DFT results

r2SCAN gives a neutral vacant Ga site in WNi6Ga (P4/mmm, tetragonal) (relative to the pure elements, supercell of 32 atoms) a defect formation energy of 2.05 eV. HISS gives the ZrW4Mo5 (101) surface (P4/mmm, tetragonal) (slab thickness = 9.3 Å) a density of electronic states g(E) within roughly 0.2 eV on either side of the Fermi level of 0.616 states/eV per atom. HSE06 gives the Mg6RhBi2 (10-10) surface (P-62m, hexagonal) (slab thickness = 7.0 Å) a density of electronic states g(E) within roughly 0.2 eV on either side of the Fermi level of 0.136 states/eV per atom. r²SCAN+rVV10 gives a neutral C-on-Cl antisite in a sheet of CoC4N2H4Cl2 (26-atom cell) a total spin moment ms of the cell of 3 μ_B and a largest single-site spin moment (m_max) of 1.448 μ_B. r2SCAN gives the MgZr3Pt2PdAl2 (110) surface (Amm2, orthorhombic) (slab thickness = 3.5 Å) (remark: doubtful: the gap is so narrow that the bands may be crossed or inverted) a calculated band gap of 0.11 eV. HSE06 gives Fr4OCl2 (I4/mmm, tetragonal) an a-axis lattice constant of 5.916 Å, a unit cell dimension c of 17.84 Å, a mass per unit volume of 5.209 g/cm^3, an avg. NN distance rNN of 3.106 Å and a minimum atomic pair distance r_min of 2.821 Å. PBEsol predicts that the (001) surface of YIr4Ga6 (I-42m) (4.6 Å film) has a calculated band gap of 0.00 eV. r2SCAN predicts that a (0001) film of Co2Si3 (about 9 Å thick) has a vacuum work function of 4.69 eV. r²SCAN+D3(BJ)-ATM predicts that a Sc atom occupying a Mo lattice site (next to 5 Se and 1 Te) in NbMo3Se7Te (P1, triclinic) (on 1 of 6 sublattice sites) (remark: doubtful: it includes the strain energy of another functional's geometry) has a substitution energy E_sub of -0.38 eV. LDA predicts that the W2RuPt (100) surface (I4/mmm, tetragonal) (slab thickness = 3.9 Å) has a density of electronic states g(E) within roughly 0.2 eV on either side of the Fermi level of 0.814 states/eV per atom. rev-vdW-DF2 predicts that ordered Al0.5In0.5Br3 (C2, monoclinic) has a cell volume per atom of 29.3 Å3/atom. PBEsol gives BaSr2Pd2Cd2 (C2/c, monoclinic) (remark: doubtful: it relaxed to a cell whose proportions differ from the given one's by over 8%) a cell volume per atom of 28.8 Å3/atom. OFR2 gives a P atom occupying a N lattice site in ordered Sc1.5In0.5N (P6_3/mmc, hexagonal) (x_P = 6.25%) a density of electronic states g(E) within roughly 0.4 eV on either side of the Fermi level of 0.320 states/eV per atom. r2SCAN predicts that LaRu4B4 (P4_2/n, tetragonal) has a density of electronic states g(E) within roughly 0.4 eV on either side of the Fermi level of 0.505 states/eV per atom. HSEsol predicts that a (001)-oriented surface of beryllium diphosphide (BeP2) (P4_12_12, tetragonal) (slab thickness = 8.5 Å) has a conduction band minimum below the vacuum level of 4.00 eV. BLYP predicts that the (110) surface of PuSb (Fm-3m) (10.9 Å film) has a density of electronic states g(E) within roughly 0.2 eV on either side of the Fermi level of 3.579 states/eV per atom, a spin polarization near the Fermi level of 94.37 % and a largest single-site spin moment (m_max) of 5.275 μ_B.